First-principles data

gaseous Pd(CO), name: carbonylpalladium by ωB97M-V//ωB97X-D3(BJ) -> Pd 5s share of the extra electron's orbital in the relaxed anion 54 %, C 2s share of the extra electron's orbital in the relaxed anion 6 %, share of the extra electron's orbital in the relaxed anion that lies outside the free atoms' occupied shells 36 %, root-mean-square radius of the extra electron's orbital in the relaxed anion 2.7 Å